DFT results

Compound; Symmetry; System; Method; Result
Au₂InSn; P6̄m2; -; PBEsol; "ρ0 × λ (∥ c) 14.41 10⁻¹⁶ Ω m²; Poisson's ratio (Voigt–Reuss–Hill average) 0.386; longitudinal acoustic velocity (polycrystalline average) 3.203 km/s; shear sound speed (polycrystalline) 1.379 km/s; Debye temperature from elastic constants 165.4 K"
HfTaVC₂; R3m; -; PBEsol; ρ0 × λ (∥ c) 22.09 10⁻¹⁶ Ω m²
Ti₂NbCN₂; I4/mmm; -; r2SCAN; "ρ0 × λ (∥ c) 20.36 10⁻¹⁶ Ω m²; Poisson's ratio (Voigt–Reuss–Hill average) 0.219; longitudinal acoustic velocity (polycrystalline average) 9.587 km/s; shear sound speed (polycrystalline) 5.753 km/s; Debye temperature from elastic constants 875.4 K"
NiIn₂; I4/mcm; -; PBEsol; ρ0 × λ (∥ c) 12.44 10⁻¹⁶ Ω m²
Nb₂HfCN₂; I4/mmm; -; PBEsol; ρ0 × λ (∥ c) 6.512 10⁻¹⁶ Ω m²
ZrTiN₂; P4/mmm; (1,1) superlattice; PBEsol; ρ0 × λ (∥ c) 6.296 10⁻¹⁶ Ω m²
L11 PtCu; R3̄m; +3% (0001) biaxial strain, out-of-plane dimension fixed; PBEsol; "ρ0 × λ (∥ c) 17.81 10⁻¹⁶ Ω m²; E_strained − E_unstrained 36.72 meV atom⁻¹; average in-plane stress (σxx + σyy)/2 (tensile > 0) 13.50 GPa"
CaZn5; P6/mmm; on the lattice of CaCu5; PBEsol; ρ0 × λ (∥ c) 10.32 10⁻¹⁶ Ω m²